{"compound": "orthorhombic CaGeO3 perovskite", "system": "-2.25% (100) biaxial strain, out-of-plane dimension fixed", "method": "PBEsol", "calculated Eg [eV]": 2.80}
{"compound": "SiTe2", "space_group": "Ibam, no. 72", "system": "(001) in-plane biaxial strain of -1.5%", "method": "SCAN", "calculated Eg [eV]": 0.31}